DFT results

Calculations on the removal of one surface atom as SiBr(g) on Si(110) with top-site H termination (one H per top Si atom) and 2.4 Br per nm² substituted for H (lateral cell area of 1.25 nm²) with rev-vdW-DF2//r²SCAN+rVV10 (remark: not checked against measurements; an upper bound) yield a removal energy (at the easiest site found, with any ligands taken from the surface) of 5.23 eV. With HSE06 on r²SCAN geometries, we obtain for In2O3 (Ia-3) with Ge on 6.25% of the In sites (1.9×10²¹ cm⁻³) (periodic array of neutral dopants, site beside 6 O, at the undoped r2SCAN lattice, site symmetry -3, no spin-orbit coupling) (remark: this method missed its lab check; another form is close in energy, and other methods may prefer it) a calculated change in the band gap (undoped host with as many electrons in jellium) of -0.203 eV, a rise of the absorption edge (undoped host with as many electrons in jellium) of 1.597 eV, an optical effective mass (undoped host with as many electrons in jellium) of 0.428 m_e and a unscreened plasma energy (undoped host with as many electrons in jellium) of 2.48 eV. With ωB97M-V/C-PCM//B3LYP-D4, we obtain for the aqueous cleavage of the Si-N bond of Si(NH2)3-NHSi(OH)3 (a cluster model of silicon nitride) by H3PO4 (3 further explicit waters, etchant at 1 mol/L, associative path) (remark: this method missed its lab check; probably overstates the barrier, as another protonated group would leave first; ωB97M-V's Si-N barriers are far below those from measured etch rates) a Gibbs energy barrier at 25 °C (largest rise from the reactants or any minimum reached first) of 63.6 kJ/mol and a log10 of the Eyring rate per bond in s⁻¹ (25 °C, 1 mol/L of etchant) of 1.6. Calculations on a free-standing 1.81 nm thick (110) film of MoSi2 [I4/mmm] (8 atomic layers, with 5.6 F atoms/nm² adsorbed in an ordered layer on the top face) with PBEsol on rescaled r²SCAN geometries (remark: this method missed its lab check on elements' work functions) yield a work function (mean of the top and bottom faces) of 4.90 eV. With one-shot HSE06 on r²SCAN+rVV10 orbitals and geometries, we obtain for a slab model of the orthorhombic Pca21 HfO2 (111) surface (free-standing, 5 cation layers) (polar axis ∥ c, H2O adsorbed on both sides (4 per side per 45 Å² cell), the positive side losing 1 H⁺ per cell to the negative side) (remark: not checked against measurements; some molecules are loosely bound and turn easily; sensitive to the arrangement of H) a change in ionisation energy from the bare film (from the bulk band edge, mean of both faces) of -1.67 eV. Calculations on an isolated He⁰–Kr⁰ atom pair (ΔE = E_pair − ΣE_atom, lowest electronic state identified) with scalar-relativistic PBE0 (remark: the same calculation in r2SCAN missed its lab check on noble gases' repulsion below 80 eV) yield an interaction energy (0.07 Å apart) of 8677.9 eV, an interaction energy (0.1 Å apart) of 5087.4 eV, an interaction energy (0.125 Å apart) of 3542.4 eV, an interaction energy (0.15 Å apart) of 2573.3 eV, an interaction energy (0.2 Å apart) of 1477.2 eV and an interaction energy (0.25 Å apart) of 928.1 eV. With r²SCAN+rVV10//rev-vdW-DF2, we obtain for CCHCHCHCCH2CH2CHO(ads) → CCHCHCHCCH2CH2CO(ads) + H(ads) on the Rh(111) surface (remark: the same calculation in rev-vdW-DF2 missed its lab check; the slab's lower magnetic state isn't used) an activation barrier from the adsorbed reactant of 0.14 eV. With r²SCAN+rVV10, we obtain for the reaction SiHCl3(g) → SiHCl2* + Cl* (dissociative adsorption; SiHCl2 goes to the C atom and Cl to the Si atom) at two bonded surface atoms (bare Si and bare C) on otherwise H-covered 4H-SiC(11-20) (1.07 nm² cell) a length of the new Si-C bond in the product of 1.93 Å and a length of the new Cl-Si bond in the product of 2.09 Å. Calculations on CH3N(CH2)CH3(ads) → CH3N(CH)CH3(ads) + H(ads) on the Ru(0001) surface with optB88-vdW//rev-vdW-DF2 (remark: the same calculation in rev-vdW-DF2 missed its lab check) yield an activation barrier from the adsorbed reactant of 0.38 eV. With HSE06+rVV10 on r²SCAN+rVV10 geometries, we obtain for lone iridium atom on a free-standing one-layer 1H-MoSe2 membrane with a small pore of two neighbouring missing Se columns (remark: the same calculation in r2SCAN+rVV10 missed its lab check) a binding energy (at its deepest site, against the free atom, positive if bound) of 6.46 eV, an energy relative to the free atom (at the transition state for passing through) of -5.82 eV, an energy relative to an adatom on the pristine sheet (at its deepest site) of -3.66 eV and an energy relative to an adatom on the pristine sheet (at the transition state for passing through) of -3.02 eV. Calculations on Mg/Ti co-doped zinc-blende GaN (25% Mg and 25% Ti, as fractions of cation sites) (0 GPa, Ga24Mg12Ti12N48 quasirandom supercell, single configuration) with r²SCAN+rVV10 yield a volume per cation site of 23.77 Å³. With RPBE//r²SCAN+rVV10, we obtain for an inhibitor layer of pentanenitrile (bound by BuCN → C5H8N* + ½ H2) on pristine W(110) (lateral cell area: 1.48 nm²) (remark: r2SCAN+rVV10 missed its lab check on layers' densities and losses) a reaction energy per added molecule (from 0 to 0.7 per nm²) of -1.29 eV, a reaction energy per added molecule (from 0.7 to 1.3 per nm²) of -1.41 eV, a reaction energy per added molecule (from 1.3 to 2 per nm²) of -1.38 eV, a reaction energy per added molecule (from 2 to 2.7 per nm²) of -0.04 eV and a reaction energy per added molecule (from 2.7 to 3.4 per nm²) of 1.55 eV. With r2SCAN, we obtain for a Ga atom (bonded to 4 O; 3.35 Å from the defect) at an O vacancy holding one H (charge -1; as H on metal; the missing O was bonded to 1 Ga and 3 Zn; nearest metals Zn at 1.8 Å, Zn at 1.9 Å, Zn at 2.0 Å, Ga at 3.0 Å and In at 3.3 Å) in amorphous InGaZnO4 (remark: such values missed their lab check; a learned potential made the glass; it may ionize in a larger cell; metals trap two of the electrons, and in HSE06 such forms are almost never as stable as charge +1) a quadrupole coupling C_Q of ⁷¹Ga of -9.6 MHz and a field-gradient asymmetry η of 0.88. With rev-vdW-DF2, we obtain for the reaction Ir(C2H4)2(Cp)* → Ir(cyclo[CCHCHCHCH])(C2H4)2* + H* on Al/Ir-terminated IrAl(110) a C-H distance in the transition state (breaking bond) of 1.47 Å, a magnitude of the transition state's imaginary frequency (rigid slab) of 486 cm-1, a net Bader charge on the adsorbate in the transition state of -0.06 e and a zero-point correction to the forward barrier of -0.15 eV. Calculations on the reaction Al(N(CH3)2)(CH3)* → Al(CH3)* + N(CH3)2* on Mo(321) with harmonic transition-state theory on RPBE//rev-vdW-DF2 yield a log10 of the forward rate constant in s⁻¹ (200 °C) of 12.6, a log10 of the forward rate constant in s⁻¹ (300 °C) of 12.7, a log10 of the forward rate constant in s⁻¹ (400 °C) of 12.8 and a log10 of the backward rate constant in s⁻¹ (300 °C, per site at unit coverages) of 6.6. With HSE06, we obtain for the complex formed by interstitial O and interstitial O in cubic In2O3 (ground-state structure at each charge state q) (remark: the pair may not be bound; not checked against measurements) a relaxation volume (charge +2, Fermi level at the valence band top) of 18.2 Å³, a relaxation volume (charge +2, Fermi level at the conduction band bottom) of 30.1 Å³, a slope of the formation energy with tensile biaxial strain in the (001) plane (charge +2, Fermi level at the valence band top, minimum over orientations) of -250 meV/%, a slope of the formation energy with tensile biaxial strain in the (001) plane (charge +2, Fermi level at the valence band top, maximum over orientations) of -115 meV/%, a slope of the formation energy with tensile strain under uniaxial stress along [110] (charge +2, Fermi level at the valence band top, minimum over orientations) of -129 meV/% and a slope of the formation energy with tensile strain under uniaxial stress along [110] (charge +2, Fermi level at the valence band top, maximum over orientations) of -7 meV/%. Calculations on AlH2(iPr-amd) adsorbed on Cu(111) (iPr-amd: N,N'-diisopropylacetamidinate) with rev-vdW-DF2 (remark: some starts fell apart, so it may be short-lived) yield a zero-point energy change on adsorption of 0 eV, a net Bader charge on the adsorbate of 0.37 e, a work function change on adsorption (one adsorbate per 1.41 nm²) of -1.29 eV and a highest harmonic wavenumber of the adsorbate of 3079 cm-1. Calculations on an unsupported 3-cation-layer Hf0.5Zr0.5O2 (110) slab cleaved from the tetragonal P42/nmc phase (indices based on a 3.6 × 3.6 × 5.2 Å unit cell, layered Hf/Zr ordering, bare surfaces) with one-shot HSE06 on r²SCAN+rVV10 orbitals and geometries (remark: not checked against measurements) yield an energy of the crystal that it was cut from relative to the bulk monoclinic (P21/c) phase of 125.9 meV per cation. Calculations on an O atom (bonded to 2 In and 1 Ga; 3.07 Å from the defect) at interstitial H (charge -1; as H on metal; nearest metals In at 1.8 Å, In at 1.9 Å, Ga at 2.7 Å, Ga at 3.2 Å and In at 3.4 Å) in amorphous phase of In-Ga-Zn-O with 2:2:1 cation stoichiometry with r2SCAN (remark: such values missed their lab check; a learned potential made the glass; usually not the lowest form at this charge) yield a quadrupole coupling C_Q of ¹⁷O of 5.31 MHz and a field-gradient asymmetry η of 0.57. Calculations on the etch step F2(g) → F (on a further Ge) + F (on the site's own Ge), with none of the surface's bonds parted (the first reaction of F2 near the Ge-Ge back bond of (*Ge)2GeF2; once the site has reacted with 1 HF) on Ge(100)-(2×1), with one H on each dimer atom (1.28 nm² cell) with r²SCAN+rVV10 (remark: not checked against measurements) yield a reaction energy (from the separated reactants to the product) of -4.46 eV. With ωB97M-V//ωB97X-D3(BJ), we obtain for the gas-phase dissociation SbMe2(SMe)⁻ → SbMe(SMe) + CH3⁻ (remark: not checked against measurements) a dissociation energy at 0 K of 2.39 eV. Calculations on an O vacancy holding one H in amorphous In-Ga-Zn oxide (In:Ga:Zn = 1:1:4) (mean over 3 sites with 1 In + 3 Zn around the site) with HSE06 (remark: a learned potential made the glass; not checked against measurements; leaves out levels buried in the valence band; some of its traps are shallow in r2SCAN, and may ionise in a larger cell) yield a filled Kohn-Sham defect level relative to the conduction band minimum (charge -1) of -0.92 eV. Calculations on interstitial boron within the layer of free-standing single-layer 2H-WS2 with rev-vdW-DF2 (remark: the same atoms are lower as another defect; such values missed their lab check) yield a transition level above valence band (0/-1) of 1.39 eV, a transition level below conduction band (0/-1) of 0.47 eV and a transition level relative to the vacuum level (0/-1) of -4.54 eV. Calculations on the complex formed by a P-for-N substitution and a P-for-N substitution in GaN (charge 0, atom: Ga with 2 N at 1.91 to 1.92 Å and 2 P at 2.20 Å, 2.2 Å from the defect) with r²SCAN ΔSCF (remark: such values missed their lab check, which had only other elements) yield a core-level Ga 2p binding-energy shift (relative to the perfect crystal) of -0.30 eV, an initial-state part of the Ga 2p shift (relative to the perfect crystal) of 0.16 eV and a final-state (screening) part of the Ga 2p shift (relative to the perfect crystal) of -0.46 eV. With transition-state theory on PBE0-D3(BJ), we obtain for the gas-phase reaction In(iPr-amd)3 + H2O → In(OH)(iPr-amd)2 + HiPr-amd (iPr-amd: N,N'-diisopropylacetamidinato) (remark: not checked against measurements; the saddle lies below the separated products; the barrier from the reactants' complex may be much higher) a log10 of the rate per molecule in s⁻¹ under 100 Pa of the co-reactant (200 °C) of 0.7, a log10 of the rate per molecule in s⁻¹ under 100 Pa of the co-reactant (300 °C) of 0.9 and a log10 of the rate per molecule in s⁻¹ under 100 Pa of the co-reactant (400 °C) of 1.0. Calculations on a slab model of the orthorhombic Pca21 ZrO2 (111) surface (free-standing, 8 cation layers) (polar axis along c, in-plane lattice parameters relaxed, areas refer to the as-cut cell, clean surfaces) with r²SCAN+rVV10 (remark: not checked against measurements) yield a mean cation Bader charge in cation layer 1 (counted from the polarization's positive face) of 2.64 e, a mean cation Bader charge in cation layer 2 (counted from the polarization's positive face) of 2.68 e, a mean cation Bader charge in cation layer 3 (counted from the polarization's positive face) of 2.68 e, a mean cation Bader charge in cation layer 4 (counted from the polarization's positive face) of 2.68 e, a mean cation Bader charge in cation layer 5 (counted from the polarization's positive face) of 2.68 e and a mean cation Bader charge in cation layer 6 (counted from the polarization's positive face) of 2.68 e. Calculations on CH3CHO adsorbed on Ni/Si-terminated NiSi(111) with detailed balance with unit sticking on rev-vdW-DF2 (remark: this method missed its lab check on binding energies) yield a log10 of the desorption rate constant in s⁻¹ (200 °C) of -2.6, a log10 of the desorption rate constant in s⁻¹ (300 °C) of 1.0 and a log10 of the desorption rate constant in s⁻¹ (400 °C) of 3.5. Calculations on an In atom (bonded to 6 O; to 5 O without the defect; 2.72 Å from the defect) at interstitial H (charge +1; as a hydroxyl; nearest metals Zn at 2.3 Å, In at 2.6 Å, Ga at 2.7 Å, In at 2.7 Å and In at 2.9 Å) in amorphous In-Ga-Zn oxide (In:Ga:Zn = 4:1:1) with r2SCAN (remark: such values missed their lab check, which had only other elements; a learned potential made the glass; includes a lasting rearrangement of the glass) yield a quadrupole coupling C_Q of ¹¹⁵In of 297 MHz and a field-gradient asymmetry η of 0.26. With r2SCAN, we obtain for the (11-20) prismatic stacking fault in InP [P6_3mc] (R = 1/2[1-101]) (remark: not checked against measurements) a fault energy of 403 mJ/m². Calculations on a free-standing (112) film of 6 cation layers cut from anatase (I41/amd) TiO2 (with 1 HF taken up on each face per 29 Å² cell) with PBEsol on r²SCAN+rVV10 geometries (remark: not checked against measurements; these methods wrongly put other TiO2 phases below rutile) yield an energy relative to the bulk rutile (P42/mnm) phase and free HF at 0 K of -45.8 meV per cation and an energy of the crystal that it was cut from relative to the bulk rutile (P42/mnm) phase of -63.4 meV per cation. With HSE06 ΔSCF on r²SCAN+rVV10 geometries, we obtain for a C atom (bonded to H, 2 C and Pt; C-C 1.41 to 1.43 Å, C-Pt 2.33 Å; one of 2 alike) of gaseous trimethyl(methylcyclopentadienyl)platinum (Pt(MeCp)Me3) (free molecule) (remark: its lab check passed, but lacked some of these elements) a core-level C 1s binding energy (from the vacuum level, calibrated to one measured line) of 290.29 eV and a core-level C 1s binding-energy shift (relative to C bonded to 4 H in gaseous CH4) of -0.55 eV. With RPA@PBEsol on r²SCAN+rVV10 geometries, we obtain for a parallel bilayer of boron phosphide on MoS2 in AbA Ca stacking (atomic planes listed from the bottom, A/B/C for anions, layers strained to share one in-plane unit cell) (remark: not checked against measurements; sensitive to the layer spacing, which this method didn't relax) an energy relative to AbA Bc stacking of 33.13 meV per unit cell.